DFT results

r2SCAN with HSE06 band edges predicts that Ag incorporated on the Si sublattice (AgSi) in zinc blende GeSi has a most positive thermodynamically stable charge state of 1 e.

HSE06 on r2SCAN geometries predicts that an O atom (bonded to 1 In, 1 Ga and 2 Zn; 2.77 Å from the defect) at interstitial H (charge -1; as a hydroxyl; nearest metals Zn at 2.4 Å, Zn at 2.6 Å, In at 2.8 Å, Zn at 3.2 Å and In at 3.3 Å) in amorphous InGaZnO4 with a low mass density of 5.53 g cm⁻³ (remark: such values missed their lab check; a learned potential made the glass; metals trap two of the electrons, and in HSE06 such forms are almost never as stable as charge +1; the sign means little, as η is near 1) has a ¹⁷O quadrupole coupling C_Q (eQV_zz/h) of 2.12 MHz.

ωB97M-V//ωB97X-D3(BJ) gives the gas-phase DEA pathway from Ti(SiH3)Cl3 to the fragment anion SiH3⁻ and its neutral counterpart TiCl3 (remark: not checked against measurements) a thermochemical reaction threshold ΔE(0 K) of 0.15 eV.

ωB97M-V/SMD//B3LYP-D4 with no outer waters gives aqueous [Ru(C10H12N2O8)(H2O)]⁻ (octahedral, doublet, ligand bound by 2 amine N and 3 carboxyl O; ligand, in any protonation state: ethylenediaminetetraacetate) a HOMO energy level (E_HOMO) of -8.968 eV, a lowest virtual orbital energy εL (possibly a diffuse state) of -0.774 eV, a continuum solvation free energy ΔG_solv of -341.0 kJ/mol and a dipole moment in the center-of-mass frame of 15.97 D.

harmonic transition-state theory on r2SCAN+rVV10//rev-vdW-DF2 predicts that the reaction C2H6* → C2H5* + H* on Si-terminated C54-TiSi2(111) (remark: the same calculation in rev-vdW-DF2 missed its lab check on barriers) has a log10 of the forward rate constant in s⁻¹ at 200 °C of -3.0, a log10 of the forward rate constant in s⁻¹ at 300 °C of -0.6, a log10 of the forward rate constant in s⁻¹ at 400 °C of 1.1, a log10 kb (s⁻¹ per site, unit coverages) at 300 °C of 1.1 and a log10 of the reaction probability per incident gas molecule at 300 °C of -12.7.

DD-r2SCAN predicts that N in an interstitial position (N_i) in zinc oxide (ZnO) (μ_tot(q = +2) = 1 μB, μ_tot(q = +1) = 2 μB, q = +2 in a metastable atomic configuration) (remark: one charge is never the lowest (negative U); such barriers missed their lab check, and real ones can be far lower) has a classical barrier for hole capture at charge state +1 (configuration-coordinate diagram) of 0.20 eV.

GGA-PBEsol gives wurtzite GaN with Ca on 8.33% of the cation sites and Zr on 8.33% of the cation sites (stress-free, one quasi-random Ga40Ca4Zr4N48 cell, lowest unconstrained path found for polarization reversal in 48 formula units) (remark: not checked against measurements) an activation barrier for ferroelectric switching of 85.6 meV per formula unit.

DD-RSH-CAM predicts that C incorporated on the S sublattice (CS) in 2H-tungsten disulfide (P63/mmc) has a luminescence band width at 300 K for capture of an electron by the defect with charge 0 of 0.18 eV.

rev-vdW-DF2 predicts that Mo(C6H6)(CO) on Mo(110) (remark: this method missed its lab check; close to its periodic image, so may depend on the cell's size) has a formation energy (reference phases: Mo(s), CH4(g), H2O(g), H2(g)) of 5.10 eV.

r2SCAN + Boltzmann transport with a constant mean free path predicts that Ca4In2N (I41/amd) (r2SCAN structure) (remark: this method missed its lab check; so anisotropic that a polycrystal's value can lie far from the mean) has a 1/(e·abs(mean RH)) at 295 K of 0.441 ×10²² cm⁻³ and a Hall mobility at 295 K normalized to a 1 nm mean free path of 3.79 cm2/V·s.

rev-vdW-DF2 gives Ta/Al3Ta(110) adlayer system with atomic Ta on the Al termination (simulation cell of 1.4 nm² in the surface plane) (remark: lies above a mixture of thinner and denser layers in rev-vdW-DF2) a Φ at 8.6 adsorbates per nm² of 4.44 eV, a Bader net charge per adsorbed species (mean) at 8.6/nm² of -0.23 e, a Φ at 11.5 adsorbates per nm² of 4.12 eV, a Bader net charge per adsorbed species (mean) at 11.5/nm² of -0.23 e, a Φ at 12.9 adsorbates per nm² of 4.26 eV and a Φ at 15.8 adsorbates per nm² of 4.00 eV.

RPBE gives CH3 on an initially clean (110) surface of RuAl (undissociated, 1.00 molecules/nm²) a closest bonding distance of adsorbate C to surface Ru of 2.32 Å.

PBEsol + Boltzmann transport with a constant mean free path gives WC-type niobium nitride (P-6m2) (r²SCAN geometry) (remark: the same calculation in r2SCAN missed its lab check) a 1/(e·abs(mean RH)) at 295 K of 0.232 ×10²² cm⁻³ and a Hall mobility at 295 K normalized to a 1 nm mean free path of 4.46 cm2/V·s.

DD-r2SCAN gives P on C's site next to a vacancy of C in 4H-SiC (P63mc) (in its lowest form at each charge) (remark: not checked against measurements) a relaxation volume for q = +1, EF at the VBM of 9.3 Å³, a relaxation volume ΔV_rel of the +1 charge state, Fermi energy at the conduction band edge of 9.8 Å³, a dE_f/dε_∥ ((001) biaxial strain, tension positive, charge state +1, EF = E_VBM) of -247 meV/%, a rate of change of the formation energy with uniaxial-stress tensile strain along [100], q = +1, Fermi energy at the valence band edge, lowest value over orientations of -152 meV/% and a maximum strain derivative of the defect formation energy over orientations, uniaxial tension along [100], charge state +1, Fermi level at the VBM of 9 meV/%.

CCSD(T)//ωB97X-D3(BJ) predicts that the gas-phase dissociative ionization e⁻ + GeHMe3 → GeHMe2 + CH3⁺ + 2 e⁻ (remark: not checked against measurements) has a thermochemical reaction threshold ΔE(0 K) of 13.24 eV.

PBE0-D3(BJ) on r2SCAN+rVV10 geometries predicts that the reaction P-O + HCl → P-Cl + H-O of one molecule with one P-O bond in Si32P4O74 supercell representing PSG with Si/P = 8 (at one 1.58 Å bond between the attacked P (bonded to 4 O) and the leaving O (bonded to 1 P and 1 Si, bond angle 137°), selected for its low transition state) (remark: the glass is a bond-switching model) has a computed supercell bandgap at the Γ point prior to insertion of the molecule of 7.93 eV, a computed reactant-state energy gap of the cell at the Gamma point (molecule alongside) of 7.30 eV and a computed cell bandgap at the Γ point after the reaction of 7.97 eV.

ωB97M-V/C-PCM//B3LYP-D4 predicts that Si-O scission by OH⁻(aq) in Si(OH)3-OHf(OH)3 (Hf silicate cluster) (3 additional explicit water molecules, 1 M etchant, associative mechanism) (remark: this method missed its lab check; the change with temperature is unreliable; the metal has fewer neighbors than in many solids, so may react far more easily than its film; the metal may hold too few waters; forms with a further bridge, which can be much lower, were left out) has a log10 of the Eyring rate constant per bond (s⁻¹) at 80 °C and 1 M etchant of 0.9.

r2SCAN+rVV10 gives Hf on In's site in In3AlAs4 (P-43m) (an ordered alloy) a minimum Hf–As interatomic distance in charge state +1 of 2.59 Å and a Hf displacement from the ideal lattice site, charge state +1 of 0.01 Å.

r²SCAN predicts that a single interstitial Al atom in a-Ta75Si25 (inserted into the largest voids, then relaxed, average over sites) (remark: a learned potential made the glass) has a QB(Al) at the TS of the lowest-Ea hop of 0.93 e, a Bader volume of Al at the saddle point of the lowest-barrier hop of 10.0 Å³, a magnetic moment of Al at the saddle point of the lowest-barrier hop of 0.0 μ_B and a minimum Al–neighbour separation at the saddle point of the most facile hop of 2.43 Å.

rev-vdW-DF2 predicts that the reaction W(C6H6)2(g) + Si2H6(g) → WSi2(s) + 6 C2H2(g) + 3 H2(g) (remark: this method missed its lab check, putting depositions too far uphill) has a ΔE_elec of reaction of 10.31 eV, a Gibbs free energy change at 200 °C for gaseous reactants and products each at 1 bar of 4.58 eV, a Gibbs free energy change at 300 °C for gaseous reactants and products each at 1 bar of 3.52 eV and a Gibbs free energy change at 400 °C for gaseous reactants and products each at 1 bar of 2.44 eV.

ωB97X-D3(BJ) gives gaseous IrCp(CO)(PH3)⁺ (doublet, cation of: carbonyl(cyclopentadienyl)(phosphine)iridium) a Hirshfeld fragment spin population ρ_spin of the carbonyl ligand of 0.10 and a Hirshfeld spin population of the coordinated phosphine of 0.07.

B2GP-PLYP-D3(BJ)//ωB97X-D3(BJ) gives the gas-phase ion-pair formation e⁻ + Al(OiPr)2 → Al(OiPr)⁺ + OiPr⁻ + e⁻ (remark: not checked against measurements) a thermochemical reaction threshold ΔE(0 K) of 9.53 eV.

GGA-PBEsol predicts that a single Mo adatom on Cu(111) with 0.25 ML Pd substituted into the top layer (remark: the same calculation in r2SCAN+rVV10 missed its lab check on metal adatoms; the added element's arrangement is assumed) has an adsorption energy relative to the free atom (negative = bound) of -2.973 eV.

rev-vdW-DF2 predicts that the reaction RuO4* → RuO3* + O* on Ru(0001) precovered with 5.9 CO per nm² (1.02 nm² cell) has a d(Ru–O) at the transition state for the bond being cleaved of 2.28 Å, an imaginary frequency of the transition state (magnitude, rigid slab) of 104 1/cm and a net Bader charge of the adsorbate at the transition state of -2.22 e.

PBE0-D3(BJ) gives gaseous WI an electric dipole moment of 3.27 D, an E(HOMO) of -5.92 eV, a computed HOMO/LUMO gap, ΔEH-L of 3.07 eV, a ZPE of 1.2 kJ/mol, a S° at T = 298 K of 285 J/(mol K) and a harmonic frequency of the mode with the highest IR intensity of 201 1/cm.

r2SCAN+rVV10 predicts that a surface Si atom (bonded to 3 Co and 3 Si, and to O of the adsorbate; level with the adsorbate-free surface's top heavy atom) beside reacted H2O2 (split into OH (on Si) and OH (on Co and Si)) on CoSi2(111) (bare, Si-Co-Si termination) (0.91 nm⁻² coverage) (remark: other products may be lower) has a minimum Si–Co bond length of 2.27 Å, a largest bond length d(Si–Co) of 2.32 Å, a length of the shortest silicon–silicon bond of 2.56 Å, a longest Si-Si bond distance of 2.60 Å and a d(Si–O_ads) of 1.68 Å.

HSE06 + Boltzmann transport with a constant mean free path predicts that Ta5Ga3 (I4/mcm) (r2SCAN structure) (remark: not checked against measurements) has a three-axis average of the transverse orbital MR at a field-mean free path product of 100 T nm of 4.2 %, a three-axis average of the transverse orbital MR at a field-mean free path product of 1000 T nm of 80 %, an ordinary (orbital) longitudinal magnetoresistance averaged over three axes at a field–mean-free-path product of 100 T nm of 2.3 % and an ordinary (orbital) longitudinal magnetoresistance averaged over three axes at a field–mean-free-path product of 1000 T nm of 35 %.

r2SCAN-D4//ωB97X-D3(BJ) gives the gas-phase dissociative ionization e⁻ + Y(vinyl)Cl2 → Y(vinyl)Cl⁺ + Cl + 2 e⁻ (remark: not checked against measurements) a thermochemical reaction threshold ΔE(0 K) of 11.27 eV.

GGA-PBEsol predicts that adsorbed atomic Cl on the (111) surface of Ag (Fm-3m) (unreconstructed, with the A step (close-packed, with a square microfacet), on the vicinal (557) surface with terraces 14.1 Å wide, one Cl per 8.6 Å of step, with Cl at the step, bonded to 2 Ag of the step's edge) (remark: converged only to about 0.04 eV) has a WF shift vs. the pristine surface of 0.50 eV.

ωB97M-V//ωB97X-D3(BJ) gives gaseous Zn(NEtMe) (name: (ethylmethylamido)zinc) a Zn 4s character of the added electron's orbital in the geometry-optimised anion of 66 %, a N 2p character of the added electron's orbital in the geometry-optimised anion of 12 %, a N 2s character of the added electron's orbital in the geometry-optimised anion of 6 %, a fraction of the excess-electron orbital not spanned by the occupied free-atom shells at the anion equilibrium geometry of 11 % and a √⟨r²⟩ of the excess-electron orbital at the anion's equilibrium structure of 2.1 Å.

LAK + Boltzmann transport with a constant relaxation time predicts that Heusler LiAg2In (Fm-3m) (r2SCAN structure) (remark: the same calculation in r2SCAN missed its lab check on Hall coefficients for a constant mean free path) has a normal Hall coefficient at 295 K (low field, negative for n-type conduction) of 0.591 ×10⁻¹⁰ m³/C.

LAK on r2SCAN geometries predicts that an O atom (bonded to 3 In and 1 Zn; 2.86 Å from the defect) at interstitial H (charge -1; as H on metal; nearest metals In at 1.9 Å, In at 2.1 Å, In at 2.9 Å, In at 3.0 Å and Zn at 3.4 Å) in amorphous In-Ga-Zn oxide (In:Ga:Zn = 4:1:1) (remark: such values missed their lab check; a learned potential made the glass; usually not the lowest form at this charge) has a ¹⁷O quadrupole coupling C_Q (eQV_zz/h) of 2.34 MHz.